Simulation summary

## monoclinic Ga₂O₃, substitutional P impurity at the O site, q = +1, 3-fold coordinated O site, host O–Ga bond lengths 1.84–1.94 Å
r2SCAN results
remark: such values missed their lab check, which had only other elements
initial-state Ga 2p binding-energy shift from the perfect crystal (mean over 2 atoms 2.2 Å from the defect's centre, the lower in value of 2 sorts there): 0.50 eV
initial-state Ga 2p binding-energy shift from the perfect crystal (one atom 2.2 Å from the defect's centre, the higher in value of 2 sorts there): 0.62 eV
initial-state Ga 2p binding-energy shift from the perfect crystal (mean over 2 atoms 3.0 Å from the defect's centre): 0.80 eV
initial-state Ga 2p binding-energy shift from the perfect crystal (one atom 3.3 Å from the defect's centre): 0.79 eV

## wurtzite GaN, Pt interstitial defect, q = 0
r2SCAN results
remark: such values missed their lab check, which had only other elements
initial-state Ga 2p binding-energy shift from the perfect crystal (one atom 4.8 Å from the defect's centre): 0.24 eV